Calculated properties

* amorphous InGaZnO4 (cooled at 3 K/ps), Zn atom (bonded to 4 O at 1.90 to 2.06 Å), defect-free, quenched sample 1: HSE06 on r²SCAN geometries (remark: such values missed their lab check; a learned potential made the glass) ⁶⁷Zn quadrupolar coupling constant C_Q -25.2 MHz